First-principles data

According to r2SCAN, monoclinic ZrPd₈Sn₂ in C2/m, no. 12 has a volume of 16 Å3/atom.

At the r2SCAN+rVV10 level, monoclinic K₂LiPaTe₄ in P2/m, no. 10 shows an energy separation between the two highest valence bands of 0.02 eV.

According to r2SCAN+rVV10, CuScTe2 in P2/m has a density of states at the Fermi energy of 0.011 per eV per atom.

At the HSE06 level, orthorhombic Sr₃BiAs in Pmmn, no. 59 shows a calculated direct band gap of 1.25 eV, a calculated energy gap including spin-orbit interaction of 0.88 eV and a calculated SOC-corrected minimum direct gap of 0.96 eV.